Computed values

r2SCAN+rVV10 predicts that La4SnP2 [I-42d] has an occupation n_5d per La atom of 2.1, an occupation n_4f per La atom of 0.2, a centre of gravity of the occupied La 4f states with respect to the Fermi energy of -1.72 eV, an occupation n_5s per Sn atom of 1.3, a centre of gravity of the occupied Sn 5s states with respect to the Fermi energy of -7.08 eV and an occupation n_5p per Sn atom of 2.9.

r²SCAN predicts that Y2MnPdC [P4/mmm] has a 450 nm reflectance of 40 %, a 550 nm reflectance of 40 %, a 633 nm reflectance of 50 % and a 650 nm reflectance of 51 %.